band alignment in G0W0 (on r2SCAN's bands) run on Ba4Al6O12Te [I-43m], (211) surface (remark: from the mean of two faces 0.5 eV apart) finished: E_vac − E_VBM (G0W0, lowest-energy surface) = 6.24 eV, EA (G0W0) = 1.42 eV